crystal; system; theory; remark; result
Ta-substituted R3m InGaZnO4 (Ga-site fraction 6.25%, dopant density 7.7×10²⁰ cm⁻³); crystal with Ga and Zn in separate layers, periodic array of neutral dopants, at the undoped r2SCAN lattice, site symmetry 3m; r2SCAN; not checked against measurements; "average Ta nearest-neighbor distance 1.926 Å; shortest Ta nearest-neighbor distance 1.891 Å; longest Ta nearest-neighbor bond length 1.993 Å; Ta displacement from the substitutional site 0.00 Å; mean nearest-neighbour distance at the substitution site in the pristine host 1.932 Å"
β-Ga2O3 (C2/m) with Ta on 8.33% of the Ga sites (3.2×10²¹ cm⁻³); periodic array of neutral dopants, site beside 6 O, at the undoped r2SCAN lattice, site symmetry m; r2SCAN; not checked against measurements; "average Ta nearest-neighbor distance 2.062 Å; shortest Ta nearest-neighbor distance 1.973 Å; longest Ta nearest-neighbor bond length 2.143 Å; Ta displacement from the substitutional site 0.05 Å; magnetic moment per dopant atom 1.22 Bohr magnetons; mean nearest-neighbour distance at the substitution site in the pristine host 1.998 Å"